Within HSE06 on r2SCAN geometries, an In atom (bonded to 5 O; 3.22 Å from the defect) at an O vacancy with one H 3.6 Å away (charge -1; as H on metal; the missing O was bonded to 2 In and 1 Zn; the metals nearest to the vacant site are In at 1.6 Å, In at 2.1 Å, In at 2.2 Å, Zn at 2.6 Å and Zn at 3.1 Å) in amorphous In-Ga-Zn oxide (In:Ga:Zn = 3:1:1) (remark: such values missed their lab check, which had only other elements; a learned potential made the glass; it may ionize in a larger cell; metals trap two of the electrons, and in HSE06 such forms are almost never as stable as charge +1) is found to have a ¹¹⁵In NQCC (C_Q) of -336 MHz.
Within HSE06 on r2SCAN+rVV10 geometries, a free-standing (112) film of 8 cation layers cut from tetragonal (P42/nmc) Hf0.5Zr0.5O2 (indexed on a 3.6 × 3.6 × 5.2 Å cell, Hf and Zr in alternate planes, with 1 × (O replaced by 2 F) on each face per 37 Å² cell) (remark: not checked against measurements; it may have no barrier to the lower form; only metastable) is found to have a surface energy γ (mean of both faces, relative to the crystal and free HF and H2O at 0 K) of 0.2 J/m², a relative energy ΔE with the bulk m-phase (P21/c) and isolated HF and H2O at 0 K as reference states of 182.4 meV per cation and an absolute electrostatic potential energy difference between the vacuum regions on either side of the slab of 0.24 eV.
Within RPBE, C diffusion along the Σ17 (410)[001] symmetric tilt grain boundary in fcc Ag (remark: the same calculation in r2SCAN missed its lab check) is found to have a ΔE_sub of C relative to the most stable C state there of 0.58 eV and a relative energy of interstitial C, referenced to the most stable C state there of 0.00 eV.
Within harmonic transition-state theory on r2SCAN+rVV10//rev-vdW-DF2, SiCl2CH2CHCH2_ad → CH2CHCH2_ad + SiCl2_ad on NiSi(010) (Ni/Si-term., b < a < c) (remark: the same calculation in rev-vdW-DF2 missed its lab check on barriers; the saddle has no imaginary mode on a rigid slab) is found to have a log10(kf/s⁻¹) at 200 °C of -0.4, a log10(kf/s⁻¹) at 300 °C of 1.9, a log10(kf/s⁻¹) at 400 °C of 3.5 and a log10 kb (s⁻¹ per site, unit coverages) at 300 °C of 1.8.
Within DFT-HSE06, Ni on Zn's site in ZnTe [F-43m] (net spin 2 μB at charge 0 and 1 μB at charge -1) (remark: such energies were too low in their lab check) is found to have an Eem for electron capture at q = 0 (vertical, if radiative) of 1.08 eV, an optical ionization energy (vertical) for electron detrapping from charge -1 of 1.40 eV, a photon energy of vertical emission on hole capture at charge -1, if radiative of 0.84 eV and a vertical photoionization energy for hole emission from charge state 0 of 1.16 eV.
An In atom (bonded to 5 O; 3.91 Å from the defect) at an O vacancy holding two H (charge 0; as two H on metals; the missing O was bonded to 3 In and 1 Zn; nearest metals In at 2.2 Å, Zn at 2.2 Å, In at 2.3 Å, In at 2.5 Å and Ga at 3.2 Å) in In-Ga-Zn oxide (amorphous, 4:1:1 metal atomic ratio) was studied in DFT-r2SCAN (remark: not checked against measurements; a learned potential made the glass; with the core hole its sign may differ), where its initial-state In 1s core-level shift (CLS) from the mean In binding energy in the defect-free film equals 0.03 eV and its initial-state In 1s core-level binding energy shift relative to the same atom in the defect-free structure equals -0.04 eV.
Within ωB97X-D3(BJ), the pre-reaction complex of the gas-phase protolysis ScClF2 + HF → ScF3 + HCl (multiplicity: singlet) is found to have a d(H–Cl) for the bond formed by the reaction of 2.02 Å and a Mayer bond order (MBO) of the H–Cl bond created during the reaction of 0.16.
Within LAK on r2SCAN geometries, an O atom (bonded to 3 In and 1 Ga; 3.15 Å from the defect) at an O vacancy holding one H (charge +1; as H on metal; the missing O was bonded to 2 In and 2 Ga; nearest metals In at 2.1 Å, Ga at 2.2 Å, Ga at 2.4 Å, In at 2.5 Å and Zn at 2.9 Å) in amorphous In-Ga-Zn oxide (In:Ga:Zn = 2:3:1) (remark: such values missed their lab check; a learned potential made the glass) is found to have a ¹⁷O quadrupolar coupling constant C_Q of 3.11 MHz.
polar orthorhombic (Pca21) ZrO2 with Y on 6.25% of the cation sites and H on 3.12% of the anion sites (stress-free, one quasi-random Zr30Y2O62H2 cell, single domain, axis 1 the long one and 3 along the polarization as counted from fluorite) was studied in r2SCAN+rVV10 (remark: not checked against measurements), where its piezoelectric tensor component e33 equals -1.55 C/m², its piezoelectric tensor component e31 equals -1.44 C/m², its piezoelectric tensor component e32 equals -1.80 C/m², its piezoelectric tensor component e15 equals -0.20 C/m² and its piezoelectric tensor component e24 equals 0.68 C/m².
Within DFT (LDA), a 0°-aligned GaS bilayer with one layer shifting laterally from AbbA BccB to AbbA CaaC registry (under +4% biaxial strain, stacking listed bottom to top, anions in uppercase) (remark: not checked against measurements) is found to have a lattice constant set equal to that of the correspondingly strained monolayer of 3.674 Å, a change in the electrostatic potential offset (upper vacuum plateau minus lower) of 10.8 mV, a half the magnitude of the change in 2D out-of-plane polarization on switching of 0.048 pC/m, a sliding energy barrier of 18.07 meV per unit cell, an interlayer sliding barrier per unit area of 1.546 meV/Å² and a peak shear stress between the layers of 376 MPa.
Within DFT-r2SCAN, interstitial O in amorphous In-Ga-Zn oxide (In:Ga:Zn = 3:2:1) (at a site where it rests at charge 0 as a peroxide ion, with O bonded to Ga at 1.89 Å, Ga at 2.06 Å, and O bonded to Ga at 2.08 Å, In at 2.15 Å, In at 2.34 Å, Fermi level at the conduction band minimum, against ½O2) (remark: a learned potential made the glass; not checked against measurements, and a related check on crystals missed; a single hole may be bound too weakly; one site in one model) is found to have an E^f (q = -1) of 0.15 eV.
a cluster of 6 zinc atoms on a bare (10-10)-oriented wurtzite ZnO substrate (most stable isomer not lying flat on the surface) was studied in r2SCAN+rVV10, where its shortest Zn-Zn bond length in the cluster equals 2.39 Å, its shortest interatomic distance to O in the surface equals 1.93 Å, its Q_Bader of the cluster equals 1.28 e, its sum of the Hirshfeld spin moments of the cluster atoms equals 0.0 μ_B and its energy to detach the cluster from the support with its shape held frozen (positive if bound) equals 6.08 eV.
Within TASK, N on Si's site near the interface of SiO2 on Si(001) (model 3) (distance from interface 1 into the amorphous SiO2: 0.8 Å) (remark: one site in one model; shallow levels aren't counted; includes a wider rearrangement of the stack; its rebonding leaves an atom further out short of a bond) is found to have an equilibrium trap charge state with EF at Ev of Si of 1 e and a stable charge q with the Fermi energy at the bottom of the Si conduction band of -1 e.
Within r2SCAN+rVV10, the etch step *Ga + *OH + HF(g) + HF(g) → *Ga-F + HF(g) + H2O(g) (HF turning OH into H2O, with a second HF as the proton's relay) on GaN(0001) (0.75 ML OH + 0.25 ML H2O, occupying all Ga top sites) (cell area 1.05 nm²) (remark: other bonds change too; the polar slab has an unscreened field; the surface is metastable, as it has a lower form) is found to have a zero-point correction to the co-adsorption energy of both molecules before reaction of 0.19 eV.
Within HSE06 (partly with r2SCAN force constants) + T-matrix and Boltzmann transport, magnesium replacing indium in ZnInGaO4 [#160] (ordered approximant, net defect charge +1 e, 1×10²⁶ defects/m³, e-ph scattering omitted) (remark: the same calculation in r2SCAN missed its lab check on dopants that give free carriers; the defect's scattering is probably a little low; the real, disordered material conducts heat much less well) is found to have an average inverse phonon lifetime due to defects at 0.5 THz of 0.054 ns⁻¹ and an average inverse phonon lifetime due to defects at 2 THz of 15 ns⁻¹.
interstitial C close to the interfaces between SiO2 and both polar basal faces of 4H-SiC (model 3) (1.3 Å deep in amorphous SiO2, counted from interface 1 (Si face (0001) of 4H-SiC), coordinated by 1 O and 1 Si at charge +2, by 1 O and 2 Si at charge -2) was studied in HISS (remark: one site in one model; shallow levels aren't counted; includes a wider rearrangement of the stack), where its thermodynamically stable charge state with EF at the 4H-SiC valence band maximum equals 2 e and its thermodynamically stable charge state with the Fermi level at the 4H-SiC CBM equals -1 e.